Computed values

formula & symmetry & case & method & lowest optical phonon at the zone centre (negative if imaginary) [cm⁻¹] \\
\hline
SrPbF6 & R-3m & on the lattice of SrGeF6 & HSE06 & -134.5 \\